Simulation summary

K2NaAlF6 in Fm-3m, -2% biaxial strain in the (111) plane by PBE+D3(BJ) (remark: doubtful) => hole eff. mass (directional harmonic avg.) 3.525 m0
Zn6MgO7 in Cm, no. 8, (001) plane strained biaxially by +1.5% by RPBE => hole eff. mass (directional harmonic avg.) 0.586 m0
SrAl2Se4 in Cccm by PBEsol (remark: doubtful) => hole eff. mass (directional harmonic avg.) 0.676 m0
Sb2PClI2 in Pmc2_1, no. 26 by LDA => hole eff. mass (directional harmonic avg.) 0.972 m0
Ba2InNbO6 in P4/mmm by r²SCAN (remark: doubtful) => hole eff. mass (directional harmonic avg.) 0.635 m0
AlInSb2 in P-4m2, no. 115, (110) plane strained biaxially by +2% by PBEsol (remark: doubtful: the gap is so narrow that the bands may be inverted) => hole eff. mass (directional harmonic avg.) 0.047 m0
MgBaNa2PNO8 in P3, no. 143, uniaxial [11-20] strain of +3.6%, laterally clamped by rev-vdW-DF2 (remark: doubtful) => hole eff. mass (directional harmonic avg.) 3.593 m0
VBi2AsO8 in I-4, no. 82, (110) plane strained biaxially by +1.6% by PBE (remark: doubtful) => hole eff. mass (directional harmonic avg.) 1.143 m0
ZrHfGe2O8 in Cm, no. 8 by r²SCAN (remark: doubtful) => hole eff. mass (directional harmonic avg.) 4.463 m0
y-Y2Si2O7, under uniaxial strain of +1% in the [100] direction by PBEsol => hole eff. mass (directional harmonic avg.) 4.209 m0, E_strained − E_unstrained 0.397 meV atom⁻¹, uniaxial tensile stress (negative in compression) 1.087 GPa
Zn3CdO4 in Cm, no. 8, (100) plane strained biaxially by +2% by PBEsol (remark: doubtful: the gap is so narrow that the bands may be inverted) => hole eff. mass (directional harmonic avg.) 0.214 m0
MoSnO5 in P2_1/m, no. 11, +1.6% (001) biaxial strain, out-of-plane dimension fixed by rev-vdW-DF2 (remark: doubtful) => hole eff. mass (directional harmonic avg.) 3.223 m0
Mo3WS8, freestanding sheet, uniaxial ε = +4.5% along the shortest lattice translation by PBEsol => hole eff. mass (directional harmonic avg.) 2.441 m0, E_strained − E_unstrained 21.02 meV atom⁻¹, uniaxial membrane stress (negative in compression) 5.074 N/m
β-Lu2Si2O7 by PBEsol => hole eff. mass (directional harmonic avg.) 2.723 m0
Al2GeSiO7 in Cm, no. 8, (001) plane strained biaxially by +1% by rev-vdW-DF2 (remark: doubtful) => hole eff. mass (directional harmonic avg.) 2.049 m0
TiHfGe2O8 in Pm, no. 6, under uniaxial strain of +1.6% in the [010] direction by PBE (remark: doubtful) => hole eff. mass (directional harmonic avg.) 3.693 m0